Q: What does HSE06 give for the tetragonal Fe2CoPtNi2 (110) surface (space group No. 99) (5.5 Å film)?
A: The density of states within about 0.2 eV of the Fermi level is 0.303 states/eV per atom and the largest spin moment on one atom is 3.319 μB.